DFT results

We ran r²SCAN on BaErAgS3 (C2/m) (remark: 4f moments left out) and found that its net magnetic moment is 0.00 μB/atom.
When CaAl(HAsO4)(AsO4)·2H2O (P21) is calculated with r2SCAN+rVV10, the net magnetic moment is 0.00 μB/atom.